{"compound": "gaseous GaMe", "system": "name: methylgallium", "method": "binary-encounter-Bethe (BEB) theory on Hartree-Fock orbitals with an ωB97M-V threshold", "remark": "not checked against measurements", "Maxwellian electron-impact ionization rate coefficient at Te = 2 eV [m³/s]": 5.8e-16, "Maxwellian electron-impact ionization rate coefficient at Te = 3 eV [m³/s]": 3.1e-15, "Maxwellian electron-impact ionization rate coefficient at Te = 5 eV [m³/s]": 1.5e-14, "Maxwellian electron-impact ionization rate coefficient at Te = 10 eV [m³/s]": 5.9e-14}
{"compound": "gaseous NHMe", "system": "name: methylaminyl radical", "method": "binary-encounter-Bethe (BEB) theory on Hartree-Fock orbitals with an ωB97M-V threshold", "remark": "not checked against measurements; its ionization threshold is unsure", "Maxwellian electron-impact ionization rate coefficient at Te = 2 eV [m³/s]": 6.6e-17, "Maxwellian electron-impact ionization rate coefficient at Te = 3 eV [m³/s]": 6.5e-16, "Maxwellian electron-impact ionization rate coefficient at Te = 5 eV [m³/s]": 5e-15, "Maxwellian electron-impact ionization rate coefficient at Te = 10 eV [m³/s]": 3e-14}
{"compound": "gaseous SnOI", "system": "name: iodooxotin", "method": "binary-encounter-Bethe (BEB) theory on Hartree-Fock orbitals with an ωB97M-V threshold", "remark": "not checked against measurements", "Maxwellian electron-impact ionization rate coefficient at Te = 2 eV [m³/s]": 5.2e-16, "Maxwellian electron-impact ionization rate coefficient at Te = 3 eV [m³/s]": 3.7e-15, "Maxwellian electron-impact ionization rate coefficient at Te = 5 eV [m³/s]": 2.1e-14, "Maxwellian electron-impact ionization rate coefficient at Te = 10 eV [m³/s]": 9e-14}
{"compound": "gaseous Zn(Me-amd)", "system": "name: (N,N'-dimethylacetamidinato)zinc", "method": "binary-encounter-Bethe (BEB) theory on Hartree-Fock orbitals with an ωB97M-V threshold", "remark": "not checked against measurements", "Maxwellian electron-impact ionization rate coefficient at Te = 2 eV [m³/s]": 1.1e-15, "Maxwellian electron-impact ionization rate coefficient at Te = 3 eV [m³/s]": 5.6e-15, "Maxwellian electron-impact ionization rate coefficient at Te = 5 eV [m³/s]": 2.7e-14, "Maxwellian electron-impact ionization rate coefficient at Te = 10 eV [m³/s]": 1.2e-13}
{"compound": "gaseous AlHEt", "system": "name: ethylhydridoaluminium", "method": "binary-encounter-Bethe (BEB) theory on Hartree-Fock orbitals with an ωB97M-V threshold", "remark": "not checked against measurements", "Maxwellian electron-impact ionization rate coefficient at Te = 2 eV [m³/s]": 8.1e-16, "Maxwellian electron-impact ionization rate coefficient at Te = 3 eV [m³/s]": 4.2e-15, "Maxwellian electron-impact ionization rate coefficient at Te = 5 eV [m³/s]": 2e-14, "Maxwellian electron-impact ionization rate coefficient at Te = 10 eV [m³/s]": 8.3e-14}
{"compound": "gaseous Hf(NHMe)(OMe)3", "system": "name: trimethoxo(methylamido)hafnium", "method": "binary-encounter-Bethe (BEB) theory on Hartree-Fock orbitals with an ωB97M-V threshold", "remark": "not checked against measurements; Hartree-Fock's electronic state may differ from DFT's", "Maxwellian electron-impact ionization rate coefficient at Te = 2 eV [m³/s]": 5.3e-16, "Maxwellian electron-impact ionization rate coefficient at Te = 3 eV [m³/s]": 3.9e-15, "Maxwellian electron-impact ionization rate coefficient at Te = 5 eV [m³/s]": 2.5e-14, "Maxwellian electron-impact ionization rate coefficient at Te = 10 eV [m³/s]": 1.4e-13}
{"compound": "gaseous GeCl4", "system": "name: germanium tetrachloride", "method": "binary-encounter-Bethe (BEB) theory on Hartree-Fock orbitals with an ωB97M-V threshold", "remark": "not checked against measurements", "Maxwellian electron-impact ionization rate coefficient at Te = 2 eV [m³/s]": 1.8e-16, "Maxwellian electron-impact ionization rate coefficient at Te = 3 eV [m³/s]": 2e-15, "Maxwellian electron-impact ionization rate coefficient at Te = 5 eV [m³/s]": 1.6e-14, "Maxwellian electron-impact ionization rate coefficient at Te = 10 eV [m³/s]": 9.5e-14}
{"compound": "gaseous CH2FCHF2", "system": "name: 1,1,2-trifluoroethane", "method": "binary-encounter-Bethe (BEB) theory on Hartree-Fock orbitals with an ωB97M-V threshold", "remark": "not checked against measurements; its ionization threshold is unsure", "Maxwellian electron-impact ionization rate coefficient at Te = 2 eV [m³/s]": 2.2e-17, "Maxwellian electron-impact ionization rate coefficient at Te = 3 eV [m³/s]": 3.1e-16, "Maxwellian electron-impact ionization rate coefficient at Te = 5 eV [m³/s]": 3.3e-15, "Maxwellian electron-impact ionization rate coefficient at Te = 10 eV [m³/s]": 2.7e-14}